| Crystal | Space group | Case | Theory | Remark | Principal ¹¹⁵In hyperfine coupling constant of smallest magnitude [MHz] | Intermediate-magnitude principal value of the ¹¹⁵In hyperfine tensor [MHz] | Principal ¹¹⁵In hyperfine coupling constant of largest magnitude [MHz] |
|---|---|---|---|---|---|---|---|
| bixbyite In2O3 | Ia-3 | P on O's site, charge +2, spin 1/2, about C1 symmetry, nucleus: In with 5 O at 2.09 to 2.22 Å and 1 P at 2.64 Å, 2.64 Å from the atom with the most spin | HSE06 | this charge is never the stable one; the isotropic part lacks core polarization | 30.3 | 32.6 | 75.0 |
| zinc-blende InP | - | nearest-neighbor Hᵢ–O_P pair, charge +1, spin 1/2, about C3v symmetry, nucleus: In with 1 O at 2.39 Å, 3 P at 2.52 to 2.55 Å and 1 H at 2.70 Å, 2.7 Å from the atom with the most spin, mean of 3 alike | HSE06 | this charge is never the stable one; the isotropic part lacks core polarization | 16.8 | 18.1 | 48.5 |